Computed values

According to r2SCAN, TaCuSn2 [P4/nmm] has an elastic anisotropy (universal index) of 0.93. At the r2SCAN+rVV10 level, Ba2GaSbAs [P21/m] shows an elastic anisotropy (universal index) of 0.86. According to r2SCAN, Ti4Cu2Ga5 [P2/m] has an elastic anisotropy (universal index) of 0.16. According to r2SCAN, TaNb2V [P4/mmm] has an elastic anisotropy (universal index) of 0.41. According to r2SCAN, Pd6PtAg [Fm-3m] has an elastic anisotropy (universal index) of 0.77. At the r2SCAN level, Y12MgCo6 [Im-3] shows an elastic anisotropy (universal index) of 0.02. At the r2SCAN level, Ni4CuAl3 [P4/mmm] shows an elastic anisotropy (universal index) of 6.7. According to r2SCAN+rVV10, KZrTe2 [R3m] has an elastic anisotropy (universal index) of 0.22. According to r2SCAN, La2Rh4GeP3 [P-4m2] has an elastic anisotropy (universal index) of 0.79. At the r2SCAN level, LaRhPdSnAs [P4/nmm] shows an elastic anisotropy (universal index) of 0.84. At the r2SCAN level, ordered YMg0.5Zn0.5 [P4/mmm] shows an elastic anisotropy (universal index) of 3.0. According to r2SCAN, Sr2AuGa3 [P-6m2] has an elastic anisotropy (universal index) of 0.66. At the r2SCAN level, La6ZnSi2 [Immm] shows an elastic anisotropy (universal index) of 0.02. According to r2SCAN, SrPdCuSb2 [P4/nmm] has an elastic anisotropy (universal index) of 0.31. At the r2SCAN level, HfZrRuIr [F-43m] shows an elastic anisotropy (universal index) of 0.32. At the r2SCAN level, Mn4CoIrSi2 [P-4m2] shows an elastic anisotropy (universal index) of 4.0. At the r2SCAN level, Sr2Ag3ZnSn4 [P-4m2] shows an elastic anisotropy (universal index) of 0.91. At the r2SCAN level, Hf2Ti3N4 [P-3m1] shows an elastic anisotropy (universal index) of 0.23. According to r2SCAN, Mo2MnB2 [Immm] has an elastic anisotropy (universal index) of 0.64. At the r2SCAN level, Ca2Ir3O9 [Im-3] shows an elastic anisotropy (universal index) of 0.41. At the r2SCAN level, PdPt2 [I4/mmm] shows an elastic anisotropy (universal index) of 0.73. According to r2SCAN, BaNi4Sn12 [Im-3] has an elastic anisotropy (universal index) of 1.8. At the r2SCAN level, Ba2Ag3Zn4Sn [P-4m2] shows an elastic anisotropy (universal index) of 0.83. At the r2SCAN level, La2NiCu3Ga4 [P-4m2] shows an elastic anisotropy (universal index) of 1.8.